Simulation summary

Crystal; Symmetry; System; Method; Remark; Result
surface step HfCl₄* + SiH₃* → HfCl₃* + SiH₃Cl* at the Si-terminated (210) surface of HfSi (axes b < c < a); -; -; RPBE//rev-vdW-DF2; -; Ea relative to separately adsorbed reactants 1.02 eV
RuO₂; No. 136; cleavage along the (101) plane, rutile form, two oxygen-terminated surfaces, layer spacing at the cut 0.99 Å before cleavage; DFT (r2SCAN); alternating moments, which are left out, would lower it; "cleavage stress σ at an opening of 0.15 Å (unrelaxed) 28.1 GPa; cleavage stress σ at an opening of 0.3 Å (unrelaxed) 37.6 GPa; cleavage stress σ at an opening of 0.37 Å (unrelaxed) 38.3 GPa; cleavage stress σ at an opening of 0.45 Å (unrelaxed) 37.3 GPa; cleavage stress σ at an opening of 0.6 Å (unrelaxed) 32.9 GPa; cleavage stress σ at an opening of 0.8 Å (unrelaxed) 25.1 GPa"
amorphous indium zinc oxide with an atomic In:Zn ratio of 1:3; -; "O atom (bonded to 4 Zn; 3.39 Å from the defect) at an O vacancy holding one H (charge -1; as H on metal; the missing O was bonded to 2 In and 2 Zn; nearest metals Zn at 2.1 Å, In at 2.2 Å, In at 2.3 Å, Zn at 2.8 Å and Zn at 3.0 Å)"; LAK on r2SCAN geometries; "such values missed their lab check; a learned potential made the glass; it may ionize in a larger cell; metals trap two of the electrons, and in HSE06 such forms are almost never as stable as charge +1"; ¹⁷O NMR quadrupolar coupling parameter C_Q 2.43 MHz
amorphous InGaZnO4 (cooled at 270 K/ps); -; "O atom (neighbours Ga at 1.85 Å (which has 4 O), Ga at 1.95 Å (5 O), Zn at 2.10 Å (4 O), In at 2.24 Å (5 O); 2.92 Å from the defect) at an O vacancy (charge +2; the missing O was bonded to 2 In and 1 Ga; nearest metals In at 2.6 Å, In at 2.6 Å, Zn at 2.8 Å, In at 2.9 Å and Ga at 3.1 Å), 1 eV broadening, energy scale calibrated to ZnO's measured peak"; r2SCAN with half a core hole; "such values missed their lab check; a learned potential made the glass"; "onset energy of the oxygen K-edge NEXAFS spectrum at the 0.25 Mb level 532.70 eV; center of mass of the O K-edge XAS spectrum between 528 and 548 eV 539.09 eV; energy of the 1st of 2 peaks in the oxygen K-edge X-ray absorption spectrum 535.3 eV; O K-edge absorption peak energy (2nd of 2 peaks) 542.7 eV"
4H-SiC; P63mc; Ta on Si's site, 4H polytype, charge 0, spin 1/2, on the quasi-cubic site of Si, about C1 symmetry, nucleus: C with 3 Si at 1.85 to 1.86 Å and 1 Ta at 2.08 Å, 2.08 Å from the atom with the most spin; hybrid DFT (HSE06); not fully relaxed; "principal ¹³C hyperfine coupling constant of smallest magnitude -5.05 MHz; intermediate-magnitude principal value of the ¹³C hyperfine tensor -11.4 MHz; A(¹³C) principal value (largest in magnitude) -12.6 MHz; core contribution to A_iso(¹³C) -0.02 MHz"
amorphous indium zinc oxide with an atomic In:Zn ratio of 1:1; -; "Zn atom (bonded to 4 O; 3.40 Å from the defect) at an O vacancy (charge +2; the missing O was bonded to 1 In and 2 Zn; nearest metals Zn at 2.0 Å, In at 2.1 Å, Zn at 2.4 Å, Zn at 3.4 Å and Zn at 3.4 Å)"; DFT (r2SCAN); "not checked against measurements; a learned potential made the glass; includes a lasting rearrangement of the glass; without the cell's charged background, about 0.2 eV higher per unit of positive charge; with the core hole its sign may differ"; "Zn 1s XPS binding energy shift (initial-state approximation) referenced to the mean of all Zn sites in the defect-free film -0.37 eV; Zn 1s binding energy shift in the initial-state approximation, relative to the same atom without the defect -0.03 eV"
amorphous indium zinc oxide with an atomic In:Zn ratio of 2:1; -; O atom (bonded to 2 In and 1 Zn at 2.04 to 2.18 Å), non-defective cell, melt-quench realization 4; HSE06 on r2SCAN geometries; "such values missed their lab check; a learned potential made the glass"; ¹⁷O NMR quadrupolar coupling parameter C_Q 3.95 MHz
bare rutile SnO2(110); -; ordered monolayer of the amine C8H19N (R-NH2 → RNH2*, R = octyl), 4.66 molecules per nm², 2 per cell; BEEF-vdW on rev-vdW-DF2 geometries; "not checked against measurements; sensitive to the slab's thickness; not every molecule is bonded to the surface"; energy change per molecule on reaction of the gas with the uncoated surface (negative if energy is released) -1.55 eV
elementary step SiH₂Cl₂* → SiH₂Cl* + Cl* on NbSi₂(101̄2) (Si termination) with CH₃ pre-adsorbed at 7.8 per nm²; -; in-plane cell area 1.53 nm²; r2SCAN+rVV10//rev-vdW-DF2; "the same calculation in rev-vdW-DF2 missed its lab check on clean surfaces' barriers; the surface itself rearranges; it may split as it lands; the layer rearranges into a higher form than its reference, and a lower one may exist; may include a further rebuilding of the surface"; activation energy (Ea) relative to the adsorbed reactant state 0.97 eV
a 6-atom Fe cluster on β-Si3N4(10-10) with 4.5 NH2 and 4.5 NH per nm²; -; unreacted with the surface; r2SCAN+rVV10; "this method missed its lab check; the flat form isn't level"; heaped or upright form energy, taken relative to the flat-lying form -2.85 eV
Si-Cl bond scission by H₃PO₄ in the halogen-etched Si model cluster Si(SiH₃)₃-Cl in water; -; extra explicit waters: 3, etchant: 1 M, mechanism: associative; r2SCAN-D4/SMD//B3LYP-D4; "this method missed its lab check; rough, as its top isn't a saddle"; "ΔG‡ at 25 °C (maximum rise in G from the reactants or any prior minimum) 48.6 kJ mol⁻¹; log10 of the pseudo-first-order Eyring rate constant per bond in s⁻¹ at 25 °C and 1 mol/L etchant 4.3"
intralayer Ru interstitial in free-standing monolayer 2H-WSe₂; -; -; hybrid DFT (HSE06); "the same atoms are lower as another defect; such sites, shapes and spins missed their lab check"; "spin magnetic moment per supercell, charge state +1 1 μ_B; d_min(Ru–W) in charge state +1 2.33 angstrom; Bader charge of the Ru atom in charge state +1 -0.02 e; spin magnetic moment per supercell, charge state 0 0.0 μ_B; d_min(Ru–W) in charge state 0 2.17 angstrom; Bader charge of the Ru atom in charge state 0 -0.13 e"
amorphous gallium zinc oxide with an atomic Ga:Zn ratio of 1:1; -; "Zn atom (neighbours O at 1.86, 1.88 and 1.89 Å; nearest metal Zn at 2.98 Å; 2.13 Å from the defect) at an O vacancy (charge +2; the missing O was bonded to 4 Zn; nearest metals Zn at 1.8 Å, Zn at 2.1 Å, Zn at 2.4 Å, Zn at 2.5 Å and Ga at 3.0 Å)"; r2SCAN ΔSCF; "not checked against measurements; a learned potential made the glass; without the cell's charged background, about 0.2 eV higher per unit of positive charge"; ΔEB(Zn 2p) with respect to the pristine-film Zn average 0.38 eV
regular Zn atom (as a self-trapping site) near the interface of amorphous HfO2 on amorphous InGaZn4O7; -; a-InGaZn₄O₇ side, 4.4 Å from interface 2, site with 4 O nearest neighbors; HISS; "one site in one model; shallow levels aren't counted"; thermodynamically stable charge state for all Fermi levels in the gap of amorphous InGaZn₄O₇ 0.00 e
perovskite BaZrO₃ with 2 Na substituting for Ba and 1 O vacancy per 8 formula units; -; energetically lowest arrangement found, zero-stress geometry, Pmm2, pseudocubic a ≤ b ≤ c (a shortest, c longest); DFT-PBEsol; "not checked against measurements; the cell is polar, so this may be a frozen ferroelectric's response; includes local shifts around the defects"; formal-charge ionic polarization 3.4 μC/cm2
hydroxylated α-Al2O3(0001), with 15.3 bridging OH per nm²; -; "band of the bend of OH bonded to two Al (mixed with the Mo-F stretch of F bonded to Mo; the 4th highest in wavenumber of 4 such; one mode per cell) at the reacting site after the step O-H* + MoF6 → O-MoF5* + HF, 1.4 nm² cell"; r2SCAN+rVV10; "such values missed their lab check in r2SCAN+rVV10; the product may have lower forms; less sure, as it couples to atoms that were held"; harmonic frequency 718 1/cm